Compound; Case; Method; Remark; Result
amorphous In-Zn mixed oxide with a molar In-to-Zn ratio of 1:5; "Zn atom (with a share of the trapped electrons; neighbours O at 1.98, 1.99 and 2.00 Å; nearest metal In at 2.60 Å; 2.25 Å from the defect) at interstitial H (charge -1; as a hydroxyl; nearest metals Zn at 2.3 Å, Zn at 2.3 Å, Zn at 2.6 Å, Zn at 2.7 Å and Zn at 2.9 Å)"; LAK on r2SCAN geometries; "such values missed their lab check; a learned potential made the glass; it may ionize in a larger cell; metals trap two of the electrons, and in HSE06 such forms are almost never as stable as charge +1"; "⁶⁷Zn quadrupole coupling C_Q (eQV_zz/h) -7.8 MHz; quadrupolar asymmetry parameter η_Q 0.66"
uncovered (0001) face of ruthenium; "surface Ru atom (bonded to H and 9 Ru; level with the adsorbate-free surface's top heavy atom; one of 6 alike) beside the adsorbed product of the step H2 → H* + H* (H2 dissociates at a bond to H), at a coverage of 0.99/nm²"; RPBE ΔSCF on r2SCAN+rVV10 geometries; the product may have lower forms; "Ru 3d5/2 core-level binding energy relative to E_F (calibrated against one experimental peak) 279.68 eV; Ru 3d5/2 relative binding energy (substrate line set to zero) -0.31 eV"
IrAl film growth on IrAl(110) (Al/Ir termination) from IrCl(CO)3–Al(N(CH3)2)3–H2 thermal ALD cycles; doses: 10 Pa for 2 s then 100 Pa for 10 s then 100 Pa for 10 s, with 5 s purges; a mean-field microkinetic model on rev-vdW-DF2 (worse than guessing on published processes); "this model missed its lab check; growth from the precursor alone may be false; the model has no sink for the precursor's carbon, so any that stays limits growth; saturation is unsure, as dense layers rebuild the surface; by-products leave only because the model's crowding weakens their binding; self-limited growth, off the film's composition, with solid C favoured; the amount may depend on the film's assumed reach"; "net Al atom uptake per ALD cycle at 200 °C 12 atoms/nm²; net Ir atom uptake per ALD cycle at 200 °C 20 atoms/nm²"
reaction of Sc(CH3CH(CH2)CH3)Br2* with H* to form ScBr2* and CH3CH(CH3)CH3* on Al/Sc-terminated Al3Sc(111); -; RPBE//rev-vdW-DF2; this method puts whole depositions too far uphill; reaction energy with each species adsorbed separately -0.36 eV
gallium(III) nitride; phosphorus–vacancy complex (P_{N}–Vac_{N}), lowest-energy state along the hop path; HSE06; "a rival form or path lies close; not checked against measurements"; "algebraically smallest eigenvalue of P_ij, the elastic dipole tensor, in the +1 charge state with E_F at the valence-band edge (positive if the crystal expands) 12.8 eV; P_2 (principal elastic dipole components ordered P_1 ≤ P_2 ≤ P_3, positive = expansive), q = +1, E_F = E_VBM 17.8 eV; most positive principal value of the elastic dipole tensor for charge state +1, Fermi level pinned at the VBM (positive for an expansive defect) 18.7 eV"
gallium(III) arsenide; arsenic vacancy defect (Vac_{As}), charge +2, spin 1/2, about C3v symmetry, nucleus: As with 4 Ga at 2.45 to 2.46 Å, 6.02 Å from the atom with the most spin, mean of 3 alike; HSE06; "this charge is never the stable one; the isotropic part lacks core polarization; in a test radical the isotropic part was over 25% off the all-electron value"; "isotropic part of the ⁷⁵As hyperfine interaction 9.22 MHz; ⁷⁵As anisotropic hyperfine constant b (A∥ = a + 2b) 2.76 MHz"
cluster of 2 Ag atoms on adsorbate-free Ge(100) in the p(2×2) buckled-dimer reconstruction; no reaction with the surface; HSE06+D3(BJ)//r2SCAN+rVV10; "the same calculation in r2SCAN+rVV10 missed its lab check; an atom lies within the surface"; energy of the heaped or upright form less the flat-lying form 0.63 eV
gaseous Ge2⁺; quartet, cation of: digermanium; PBE0-D3(BJ)//ωB97X-D3(BJ); the doublet is spin-contaminated, so the true gap may differ much; doublet–quartet electronic energy gap (E_D − E_Q) 0.30 eV
fourth intermediate in the aqueous cleavage of the Si-N bond of Si(SiH3)(NH2)2-NHSiH3 (a cluster model of silicon-rich nitride) by HF2⁻; "3 further explicit waters, etchant at 1 mol/L, associative path; at this point: adduct"; ωB97M-V/SMD//B3LYP-D4; -; "Si-N Wiberg bond order (bond to the leaving group) 0.36; intrinsic atomic orbital partial charge on the central silicon atom 1.53 e; IAO charge on the leaving N -0.91 e"
missing O atom with Se added, near the boundary of amorphous Al2O3 on amorphous InGaZnO4; 0.6 angstroms inside the Al2O3 (amorphous) from interface 1; r2SCAN; "one site in one model; a lower structure may be missing; the passivant doesn't stay bonded at the defect; includes a wider rearrangement of the stack; its depth differs with its charge; not checked against measurements"; "selenium binding energy (positive when bound, relative to the free atom) for E_F at the top of the valence band of amorphous InGaZnO4 1.80 eV; energy gain on capture of a free Se atom (positive if bound), Fermi level at the centre of the a-InGaZnO4 gap 0.29 eV"
pristine (0001) facet of α-phase Al2O3; "C atom (in C2H5; bonded to 2 H and C, and to Al of the surface) of reacted GaEt3 (split into C4H10Ga (on Al and O) and C2H5 (on Al)), at a coverage of 0.73/nm²"; r2SCAN on r2SCAN+rVV10 geometries; other products may be lower; "Bader effective charge of carbon in the ground state -0.56 e; C Bader charge (core-hole state, incl. hole charge) -1.27 e; screening electrons gained by the adsorbate with the core hole (Bader count, which overstates charge transfer) 0.17"
magnesia; interstitial phosphorus (P_{i}), defects of charge +3, ignoring scattering from mobile carriers; HSE06 (partly with r2SCAN force constants) + T-matrix and Boltzmann transport; "the same calculation in r2SCAN missed its lab check on dopants that give free carriers; the defect's scattering is probably a little low"; "κ_L at 300 K with 1 × 10¹⁷ defects/cm³ 54.8 W/mK; phononic thermal conductivity at 300 K with 1 × 10¹⁸ defects per cubic centimeter 54.3 W/mK; lattice thermal conductivity κ_l (300 K, 1e19 defects/cm³) 49.7 W/mK; 300 K lattice thermal conductivity at a defect density of 1E20 cm-3 30.7 W/mK; κ_ph (T = 300 K, n_def = 1 × 10²¹ cm⁻³) 11.7 W/mK"
solid Gd(C8H17N2)3 (C8H17N2 has SMILES CC[N-]C(C)=NC(C)(C)C); molecular crystal, space group P21/c, 4 formula units per primitive cell; r2SCAN+rVV10//rev-vdW-DF2; the same calculation in rev-vdW-DF2 missed its lab check on differences between like compounds; "static sublimation energy without vibrational contributions 161.9 kJ mol⁻¹; approximate solid-to-gas enthalpy change at 298 K (static energy change − 2RT) 156.9 kJ mol⁻¹"
gas-phase dissociative electron attachment e⁻ + MoMeCl → MoCl⁻ + CH3; -; r2SCAN-D4//ωB97X-D3(BJ); "not checked against measurements; a ground state's spin is unsure"; thermochemical onset at 0 K 1.05 eV
Si DB backed by three Si atoms near the Si(001)/HfO2 interface; 0.7 Å into the Si from interface 2, the lower (001) face of Si against HfO2, total charge +1, reaction: Si-H + H in a bond of the channel → bare Si + H2; HSE06; "one path at one site in one model; this method missed its lab check"; "IS energy vs. isolated DB⁰ + H2(g) + h⁺ at the Si VBM -0.41 eV; energy at the top of the reaction barrier, taking an isolated uncharged dangling bond plus free H2 plus a hole at the silicon valence-band top as zero 0.50 eV; E_final − [E(isolated DB⁰) + E(H2, gas) + E(h⁺ at Si VBM)] 0.07 eV"
oxygen interstitial in melt-quenched amorphous InGaZnO4 (270 K/ps); at a site where it rests at charge 0 as a peroxide ion, with O bonded to Ga at 2.10 Å, In at 2.19 Å, Ga at 2.28 Å, and O bonded to In at 2.22 Å, In at 2.24 Å, Fermi level at the conduction band minimum, against ½O2; DD-PBE0; "a learned potential made the glass; not checked against measurements, and a related check on crystals missed; one site in one model; includes a lasting rearrangement of the glass"; formation energy in charge state -2 -2.15 eV